{"formula": "orthorhombic SrMgO2", "sg": "Cmcm", "xc": "r²SCAN", "electron effective mass [m_e]": 0.37}
{"formula": "CIn4Cl6O", "sg": "R3m", "xc": "rev-vdW-DF2", "electron effective mass [m_e]": 1.39}
{"formula": "triclinic C10H6Te2", "sg": "P-1", "xc": "rVV10", "electron effective mass [m_e]": 1.64}
{"formula": "C6H11NO2", "sg": "P-1", "case": "+0.5% uniaxial strain along [010]", "xc": "r2SCAN+D3(BJ)", "remark": "doubtful: a label or description may not fit the structure that was computed", "electron effective mass [m_e]": 2.38}